Computed values

At the GGA-PBEsol level, Sr2AuAs [No. 166] (using the Sr2AuP cell parameters) (remark: doubtful: the gap is so narrow that the bands may be crossed or inverted) shows a calculated min. direct gap of 0.196 eV. According to evGW0@r2SCAN, CdCN2 [No. 166] (biaxially strained by +1% in the (0001) plane, cell otherwise fixed) has a calculated E_g of 3.98 eV. At the vdW-DF3-opt2 level, VRu2Zn [No. 123] shows a bulk modulus B_0 of 232 GPa. At the MACE-MPA-0 (machine-learned potential) level, La2GeSi [No. 26] shows a bulk modulus B_0 of 59 GPa. According to GGA-PBEsol, Li3SeO4F [No. 215] has a lowest zone-center optical phonon frequency (negative if imaginary) of -167.6 cm^-1, an average high-frequency dielectric constant of 2.887, a zero-frequency electronic refractive index (directional average) of 1.699 and a n_e − n_o of 0.000. At the r²SCAN level, P2Te2O7 [No. 12] (remark: doubtful) shows a reciprocal of the direction-averaged inverse hole effective mass of 1.659 m_0. According to GGA-PBEsol, Hg2SSe [No. 115] (remark: without LO-TO splitting) has a top zone-centre optical mode of 227 cm^-1. According to r²SCAN, GaIn4As3P2 [No. 160] has a lowest zone-center optical phonon frequency (negative if imaginary) of 35.20 cm^-1. At the r2SCAN+D3(BJ)-ATM level, AgCuZn4 [No. 12] shows an average volume per atom of 13.8 A^3/atom. According to LDA, delafossite CuGaO2 [R-3m] has a static k value of 10.3. At the WC level, GaAlSb2 [No. 156] (-1% [0001] uniaxial strain) shows an average volume per atom of 29.2 A^3/atom. At the LDA level, La4BiAsSb2 [No. 10] shows an average volume per atom of 32.1 A^3/atom.